Simulation summary

compound	space group	method	remark	result
orthorhombic uranium platinum germanide (UPtGe)	Imm2, #44	DFT-r2SCAN	-	C11 221 GPa; C12 87.2 GPa; C13 109 GPa; C22 141 GPa; C23 77.6 GPa; C33 220 GPa
monoclinic C5H6CoO4	P2/c, #13	r²SCAN+rVV10	-	C46 3.7 GPa
monoclinic Ca8Au2Bi intermetallic	C2/m, #12	DFT-r2SCAN	elastically unstable	C44 13.1 GPa; C55 16.6 GPa; C66 -1.0 GPa; C15 -4.4 GPa; C25 1.0 GPa; C35 1.2 GPa
tetragonal Hf4MnPd3 intermetallic	P4/mmm, #123	DFT-r2SCAN	-	C11 217 GPa; C12 127 GPa; C13 145 GPa; C33 220 GPa; C44 48.1 GPa; C66 48.1 GPa